| Compound | Symmetry | System | Theory | E_form [eV] |
|---|---|---|---|---|
| orthorhombic Cl3Cs4I | No. 65 | neutral V(Cl), Wyckoff 4e, x = 0.25, y = 0.25, z = 0, chlorine-rich growth conditions | r²SCAN+rVV10 | 4.73 |
| tetragonal barium titanate | - | neutral V(Ba), Ba-rich chemical potentials | DFT (r2SCAN) | 9.22 |
| trigonal Al3Ca3O14SbSi2 | No. 150 | neutral V(Sb), Sb-rich chemical potentials | DFT (r2SCAN) | 10.98 |
| rhombohedral CdMgTe2 | No. 160 | neutral V(Te), under Te-rich growth conditions, 3a site at x = 0, y = 0, z = 0.88 | r²SCAN+rVV10 | 2.99 |